CaO(001) (rock salt type)–Ag(001) interface by r²SCAN+rVV10 with HSE06 band edges → n-type Schottky barrier 2.95 eV
hexagonal Re(10-11)/α-CdP2(100) interface by r²SCAN+rVV10 with HSE06 band edges (remark: this method failed a lab check: a barrier's change between two metals on one substrate) → n-type Schottky barrier 1.21 eV, p-type Schottky barrier 0.910 eV